| formula | symmetry | case | method | remark | result |
|---|---|---|---|---|---|
| Co2TaTiGe2 | P4mm, tetragonal | same cell size and shape as TiTaV2Ge2 | r²SCAN | without LO-TO splitting | highest zone-center phonon frequency 271 cm-1 |
| SnPdY2 | Amm2, orthorhombic | - | r²SCAN | - | formation energy -0.88 eV/atom |
| PdSr3Ba | Pm-3m, cubic | - | PBEsol | - | lowest optical phonon at the zone centre (negative if imaginary) 41.35 cm⁻¹; electron-phonon coupling constant λ 0.148; electrons' mean free path at 300 K 11.62 nm |
| Cd5STeSe3 | P1 | - | BEEF-vdW | - | formation energy -0.59 eV/atom |
| Rh2Ni2AsP | P4mm | - | r²SCAN | - | volume 12.5 Å³/atom |
| Mg3Zn3Y4Mn2 | I4/mmm | - | HSE06 | - | formation energy -0.13 eV/atom |
| Ti2Zr2BiSb | Cmcm | - | optB86b-vdW | doubtful: it includes the strain energy of another functional's geometry | formation energy -0.34 eV/atom |
| beta-InSe | P63/mmc, hexagonal | ε_[11-20] = -0.5%, uniaxial | r²SCAN+D3(BJ) | - | volume 29.6 Å³/atom |
| ZnAs2 | Pna21, orthorhombic | same cell size and shape as ZnP2 | r²SCAN | without LO-TO splitting | highest zone-center phonon frequency 352 cm-1 |
| NaLiTa2S4 | P-3m1 | - | PBEsol | - | elastic Debye temperature 391.2 K |
| ScGaN2 | R-3m | - | PBEsol | without LO-TO splitting | highest zone-center phonon frequency 639 cm-1 |
| IrTi6Sb | Pm-3, cubic | - | PET-OMat-S (machine-learned potential) | - | transverse speed of sound in a polycrystal 2.548 km/s; elastic Debye temperature 333.3 K |
| NbGaO4 | F-43m, cubic | - | PBEsol | - | formation energy -2.34 eV/atom |
| Rb3CsTe2 | P-4m2, tetragonal | - | PBEsol | without LO-TO splitting | highest zone-center phonon frequency 85 cm-1 |
| Mo2WTaC4 | Pmm2, orthorhombic | - | PBEsol | without LO-TO splitting | highest zone-center phonon frequency 742 cm-1 |
| Al2TiSr3O9 | P-3m1, trigonal | under biaxial strain of +1% in the (0001) plane, other dimensions fixed | r²SCAN | - | mean distance to the nearest neighbour 2.078 Å; shortest distance from Al to its first shell of neighbours 1.911 Å; longest distance from Al to its first shell of neighbours 1.919 Å |
| VCu3 | P4/mmm | - | HSE06 | - | density of states within about 0.4 eV of the Fermi level 0.544 states/eV per atom |
| CuSi2P3 | Imm2, orthorhombic | - | PET-OMat-S+D3(BJ) (machine-learned potential) | - | lowest optical phonon at the zone centre (negative if imaginary) 92.94 cm⁻¹; mean lattice thermal conductivity at 300 K 21.01 W/(m K); mean lattice thermal conductivity at 300 K with a single isotope of each element 21.28 W/(m K) |
| AuCsF6 | R-3m, rhombohedral | under biaxial strain of +1% in the (0001) plane, other dimensions fixed | r²SCAN | - | energy relative to the unstrained cell 0.461 meV/atom; mean in-plane stress, positive in tension 0.381 GPa |
| Sb3GaN2As2 | Amm2, orthorhombic | same cell size and shape as In3GaN2As2 | PET-OMAD-S (machine-learned potential) | without LO-TO splitting | highest zone-center phonon frequency 368 cm-1 |
| KC4N3 | P-1 | - | r²SCAN | - | mean electronic relative permittivity 2.321; long-wavelength refractive index (mean over directions) 1.524 |
| Al3CuPtRu | I4/mmm, tetragonal | - | PET-MAD-S 1.6 (machine-learned potential) | - | elastic Debye temperature 433.5 K |
| Be2SSe | I-42d | +0.8% uniaxial strain along [100] | r²SCAN | - | computed smallest direct gap 3.244 eV |
| Ti2C | P-3m1 | - | r²SCAN | - | lowest optical phonon at the zone centre (negative if imaginary) 253.2 cm⁻¹ |